Compound	Space group	System	Theory	Theoretical band gap Eg [eV]
InGa3Al2As2Sb4	P1, #1	-	HSE12	1.23
MgScIr4	F-43m, #216	-1% uniaxial strain along [111]	PBEsol	0.00
Sr2BiSbO4BrCl	Pm, #6	at 4 GPa	TPSS	3.49
Pt2ZnGe2	P-3m1	-	LDA	0.00
MgAu2Zn6	C2/m	-	HSE06	0.00
Mg3S2Se	R3m	-	LDA	2.73
CdHgZn2Te4	Pm	-2.4% biaxial strain in the (001) plane	r2SCANh	1.42
C3H3IO2	Cmce, #64	at 0.5 GPa	PBEsol0	4.28